Calculated properties

| formula | case | functional | remark | energy of the electron-impact ionisation cross-section maximum [eV] |
|---|---|---|---|---|
| gaseous GeMe2Br2 | name: dibromodimethylgermane | binary-encounter-Bethe (BEB) theory on G0W0 levels//ωB97X-D3(BJ) | not checked against measurements | 64 |
| gaseous Mg(OH)(hfac) | name: (hexafluoroacetylacetonato)(hydroxo)magnesium | binary-encounter-Bethe (BEB) theory on G0W0 levels//ωB97X-D3(BJ) | not checked against measurements | 102 |
| gaseous APTES | name: (3-aminopropyl)triethoxysilane | binary-encounter-Bethe (BEB) theory on G0W0 levels//ωB97X-D3(BJ) | not checked against measurements | 77 |
| gaseous CH2SH | name: sulfanylmethyl radical | binary-encounter-Bethe (BEB) theory on G0W0 levels//ωB97X-D3(BJ) | not checked against measurements | 65 |